Computed values

triclinic Cd2B2O5 [P-1], conduction-band electrons by HSE06 + SOC => Seebeck coefficient at 300 K (doping 1e+18 per cm³) -389 μV/K, Seebeck coefficient at 300 K (doping 1e+19 per cm³) -200 μV/K, Seebeck coefficient at 300 K (doping 1e+20 per cm³) -62 μV/K